Calculated properties

Sn diffusion along the coincidence interface of Mo(001) with TiN(001), matched at 8:9 surface cells, rotated by 45°, TiN strained by -0.7% and -0.7% | r2SCAN (remark: this method missed its lab check; an idealized interface) | migration barrier of the pair of substitutional Sn and a vacancy on Mo sites (along [010]) 2.56 eV | migration barrier of the pair of substitutional Sn and a vacancy on Mo sites (along [-100]) 2.56 eV | migration barrier of the Sn interstitial or interstitialcy (along [010]) 2.17 eV | migration barrier of the Sn interstitial or interstitialcy (along [-100]) 2.17 eV